First-principles data

We ran HSE06 ΔSCF on r2SCAN+rVV10 geometries on a surface O atom (bonded to 2 Hf, and to Si of the adsorbate; 1.3 Å below the adsorbate-free surface's top heavy atom) beside reacted SiH2 (turned into H3OSi (with OH from the slab, on O)) on a-HfO2 functionalized with OH at 6.7 groups/nm² (θ = 0.84 nm⁻²) (remark: its lab check passed, but had no case like this; one small patch, and a learned potential made the glass; other products may be lower) and found that its EB(O 1s) (adsorbate-free surface E_vac = 0, calibrated to one experimental line) is 535.76 eV and its O 1s CLS relative to the substrate component is 1.41 eV.
We ran PBEsol ΔSCF on r2SCAN+rVV10 geometries on an O atom (in C3H7O; bonded to C, and to Ti of the surface) of the adsorbed product of the step Ti(OiPr)4 → Ti(OiPr)3* + OiPr* on bare (101) surface of anatase TiO2 (θ = 0.86 nm⁻²) (remark: its lab check passed, but had no case like this; the product may have lower forms) and found that its EB(O 1s) (adsorbate-free surface E_vac = 0, calibrated to one experimental line) is 536.46 eV and its O 1s CLS relative to the substrate component is 0.79 eV.
When a surface O atom (bonded to H and Si, and to Al of the adsorbate; donating an H bond to O; 0.1 Å below the adsorbate-free surface's top heavy atom) beside intact adsorbed AlCl3 on α-quartz SiO2(10-10) (vicinal silanol density 7.6 nm⁻²) (θ = 0.76 nm⁻²) is calculated with r2SCAN ΔSCF on r2SCAN+rVV10 geometries (remark: its lab check passed, but had no case like this), the EB(O 1s) (adsorbate-free surface E_vac = 0, calibrated to one experimental line) is 539.44 eV, the O 1s CLS relative to the substrate component is 1.32 eV, the O 1s CLS in the initial-state approximation, relative to the substrate peak is 1.21 eV and the final-state relaxation term in BE(O 1s) − BE(substrate O 1s) is 0.11 eV.